First-principles data

| compound | symmetry | system | theory | remark | result |
|---|---|---|---|---|---|
| ordered ZrGa0.5Al1.5 | R-3m | - | r2SCAN | - | ΔH_f -0.6 eV atom⁻¹ |
| AgHg2GaS4 | I-42m | +1% biaxial strain in the (001) plane | PBEsol | - | energy relative to the unstrained structure 0.743 meV/atom; mean biaxial stress (tension positive) 0.513 GPa |
| ordered Sn0.5Ge0.5Se0.5Te0.5 | P2_1/m | +2% uniaxial strain along [010] | LDA | - | lowest q = 0 optical phonon frequency ν_opt (minus sign if imaginary) 31.76 1/cm |
| Al2PBi | I-42d | - | HLE17 | - | harmonic average of the effective mass of holes over crystal directions 0.251 m_0 |
| Ag2HfI6 | R-3 | - | LDA | - | computed lowest direct band-gap energy E_dir 1.328 eV |
| β-PdCu | - | - | HISS | without LO-TO splitting | ω_max(Γ) 210 1/cm |
| Cu2HgGeS3Se | Cm | - | LDA | doubtful: the gap is so narrow that the bands may be crossed or inverted | computed band-gap energy 0.0 eV |
| Cu3Au-type NbIr3 | - | - | LDA (VWN) | - | electronic density of states near the Fermi level (within about 0.2 eV) 0.407 states/eV per atom; ⟨v_F⟩ 6.042 10⁵ m/s |
| Li2TlBiO4 | I-42m | - | RPA@r²SCAN | - | ΔH_f -1.4 eV atom⁻¹ |
| Cu2PbO2 | C2/c | - | r2SCAN | doubtful | orientation-averaged phonon thermal conductivity at 300 K 2.939 W m⁻¹ K⁻¹; direction-averaged lattice contribution to the thermal conductivity at 300 K with every element isotopically pure 2.954 W m⁻¹ K⁻¹ |
| Pt6SnPb5 | R32 | -1.5% biaxial strain in the (0001) plane | r2SCAN | without LO-TO splitting | ω_max(Γ) 170 1/cm |
| In3BN2As2 | Cm | - | PBEsol | - | ΔH_f 0.1 eV atom⁻¹ |
| CaNiF6 | R-3 | - | PBEsol | without LO-TO splitting | ω_max(Γ) 625 1/cm |
| ordered In0.2Ga0.6Al0.2Sb | R3m | - | PET-OMat-S (machine-learned potential) | without LO-TO splitting | ω_max(Γ) 309 1/cm |
| Cs2MgC2O6 | R-3m | - | AM05 | doubtful | harmonic average of the effective mass of holes over crystal directions 1.905 m_0 |
| Al4SiGe3P4 | Cm | +2% biaxial strain in the (001) plane, other dimensions held | DD-r²SCANH | - | computed lowest direct band-gap energy E_dir 1.300 eV |
| BiS2 | P21 | - | HSE06+D3(BJ) | - | atomic volume 23 Å³ per atom |
| BaSr2SnO | P4/mmm | - | PBEsol | - | G_VRH 33.41 GPa; E_Hill 80.66 GPa; highest Gamma-point phonon wavenumber of the calculated cell 247.3 1/cm; mixing energy relative to Ba3SnO and Sr3SnO in the Pm-3m structure 21.64 meV/atom; Voigt-Reuss-Hill Poisson ratio ν_VRH 0.207; speed of sound (longitudinal, polycrystalline) 4.145 km s⁻¹ |
| LuInNb2O8 | Cm | - | PBEsol | without LO-TO splitting | ω_max(Γ) 866 1/cm |
| RuPd2NiGe2 | P-4m2 | +0.5% uniaxial strain along [001] | PBEsol | without LO-TO splitting | ω_max(Γ) 284 1/cm |
| In3Ge | I4/mmm | - | HSE06 | doubtful: it relaxed to a cell whose proportions differ from the given one's by over 8% | atomic volume 25 Å³ per atom |
| WMo3Te8 | Imm2 | - | r²SCAN+rVV10 | without LO-TO splitting | ω_max(Γ) 292 1/cm |
| TaW2Mo | C2/m | - | PBEsol+DMFT | - | largest screened d-shell local moment in the paramagnetic phase 0.067 Bohr magnetons; largest instantaneous d-electron local moment 1.727 Bohr magnetons; m*/m_band 1.024 |
| BaPdAgGa | R3m | - | PET-OMat-S (machine-learned potential) | - | atomic volume 26 Å³ per atom |
| ordered Zr0.5Ti0.5Se1.75S0.25 | Cm | - | r²SCAN+D3(BJ) | - | highest Gamma-point phonon wavenumber of the calculated cell 320.9 1/cm |
| ordered CdS0.25Se0.75 | P3m1 | - | PET-OMAD-S (machine-learned potential) | - | atomic volume 27 Å³ per atom |
| ordered CoNiGe0.5Si0.5 | P4mm | - | PBEsol | - | lowest q = 0 optical phonon frequency ν_opt (minus sign if imaginary) 111.1 1/cm |
| V2SiMoC4 | P3m1 | -0.5% biaxial strain in the (0001) plane | PBEsol | - | electronic density of states near the Fermi level (within about 0.2 eV) 0.522 states/eV per atom; energy relative to the unstrained structure 0.501 meV/atom; mean biaxial stress (tension positive) -1.281 GPa |
| ordered Sn0.25Ge0.125Si0.625 | P-42m | +4.5% uniaxial strain along [110] | PBEsol on HSE06 bands+SOC | doubtful | one-third of the trace of the hole mobility tensor at 300 K 1847 cm² V⁻¹ s⁻¹; hole mobility along the stress direction at 300 K 329.5 cm² V⁻¹ s⁻¹; average hole mobility perpendicular to the stress at 300 K 2605 cm² V⁻¹ s⁻¹ |
| Cd2Zn2S3Te | R3m | -1% biaxial strain in the (0001) plane | r2SCAN | - | ε_zz (z normal to the (0001) plane) 0.682 % |
| Pb3Ge3S2Se2Te2 | Cm | - | PBEsol | doubtful | harmonic average of the effective mass of holes over crystal directions 0.230 m_0 |
| MoW2N6 | C222 | at 1.5 GPa | r2SCAN | - | lowest q = 0 optical phonon frequency ν_opt (minus sign if imaginary) -43.89 1/cm |